Simulation summary

According to LDA, PtPdGe2 [Pmn21] (ε_[100] = +2%, uniaxial) has a density of states within about 0.2 eV of the Fermi energy of 0.296 states/eV per atom.

At the PBEsol level, La2AgCuAs4 [P-4m2] shows a density of states within about 0.2 eV of the Fermi energy of 0.221 states/eV per atom.